subsurface interstitial O under the Al-terminated γ-TiAl(110) surface (indices of the four-atom cell, the most weakly bound atom of an adsorbed layer of 10.2 O atoms/nm² (7 per cell), with the others left on the surface, most stable site up to 2.15 Å deep) was studied in rev-vdW-DF2 (remark: metastable, as a structure with another adatom moved lies lower), where its height of the oxygen atom over the uppermost atoms of the pristine surface equals -0.97 Å, its distance from the oxygen atom to its nearest aluminum neighbor equals 1.83 Å, its distance from the oxygen atom to its nearest titanium neighbor equals 2.01 Å, its distance d_O–O to the nearest neighbouring O of the overlayer equals 2.61 Å and its QTAIM charge of O equals -1.58 e.